Simulation summary

compound & case & theory & F_restore on the departing fragment, t = 127.84 fs [eV/Å] & F_restore on the departing fragment, t = 154.84 fs [eV/Å] & F_restore on the departing fragment, t = 196.84 fs [eV/Å] & F_restore on the departing fragment, t = 238.84 fs [eV/Å] & F_restore on the departing fragment, t = 289.84 fs [eV/Å] \\
\hline
reconstruction of clean monoclinic HfO₂(001) in which S was then put in place of O at 8.5 per nm² & recoil ejection of HfS from the surface, E_kick = 15.58 eV away from the surface along its normal, on HfS as a whole incl. bridging ligands, single run, 2 Hf-O, 3 Hf-S and 1 S-Hf anchoring bonds, Hf 1.38 Å below the topmost atom, 1.06 nm² cell, 0 K, fragment tracked as kicked atoms with attached ligands, dissociated ones removed & r2SCAN molecular dynamics & 2.18 & 3.87 & -2.00 & 2.75 & 0.56 \\